We ran DFT (LDA) on B2 PdAl [Pm-3m] (at 10 GPa) and found that its density of states N(E) averaged over approximately E_F ± 0.2 eV is 0.306 states/eV per atom and its mean carrier speed at the Fermi energy is 10.04 10⁵ m/s. We ran r²SCAN+D3(BJ) on SnSbBr [P3m1] and found that its heat of formation is -0.2 eV/atom. We ran revPBE+D3(BJ) on Zn4SnSiO8 [C2/m] and found that its calculated smallest direct gap is 1.530 eV. We ran PBE+D3(BJ) on Ga2B2N3P [Pmm2] (at 6 GPa) and found that its density of states N(E) averaged over approximately E_F ± 0.2 eV is 0.184 states/eV per atom. We ran DFT (LDA) on Ta3Nb2P5 [Cm] (remark: doubtful: it includes the strain energy of another functional's geometry) and found that its heat of formation is -1.1 eV/atom. We ran DFT (r2SCAN) on Zr2Ti2NbN5 [C2/m] ((001)-plane biaxial strain: -1%) and found that its mean atomic volume is 11 Å³ per atom. We ran DFT-PBEsol on ZrWMo4N6 [P3m1] (at 2 GPa) and found that its mean atomic volume is 10 Å³ per atom. We ran vdW-DF-cx on Na2Hg2CTe [P-6m2] (remark: doubtful: it relaxed to a cell whose proportions differ from the given one's by over 8%) and found that its heat of formation is 0.6 eV/atom. We ran HSE06@PBE on Sn3GeO4 [P21] ((010)-plane biaxial strain: -3%) and found that its calculated E_gap is 2.1 eV. When a sheet of Ga2Ge2S5 is calculated with DFT (r2SCAN), the vacuum work function is 5.5 eV. When Pd5Pb3 [Pbam] is calculated with PW91 (remark: doubtful: it includes the strain energy of another functional's geometry), the heat of formation is -0.2 eV/atom. We ran revPBE on MnSe [P63/mmc] (remark: not the ground state; doubtful: it relaxed to a cell whose proportions differ from the given one's by over 8%; without LO-TO splitting) and found that its maximum zone-center phonon frequency (no LO-TO splitting) is 220 cm^-1. We ran DFT (LDA) on Co6ZnGeC2 [P4/mmm] ((001)-plane biaxial strain: -1.6%) and found that its density of states N(E) averaged over approximately E_F ± 0.2 eV is 0.562 states/eV per atom, its E(ε) − E(0) is 8.911 meV atom⁻¹ and its mean in-plane stress σ_∥ (positive = tensile) is -9.197 GPa. We ran PET-OMat-S (machine-learned potential) on anti-CdI2-type Ta2C ((0001)-plane biaxial strain: +2%) and found that its E(ε) − E(0) is 14.83 meV atom⁻¹ and its mean in-plane stress σ_∥ (positive = tensile) is 8.245 GPa. We ran SevenNet-l3i5 (machine-learned potential) on SiGeP2O [P21] and found that its heat of formation is -0.6 eV/atom. We ran DFT (LDA) on GaAlN2 [Pmn21] and found that its heat of formation is -1.3 eV/atom.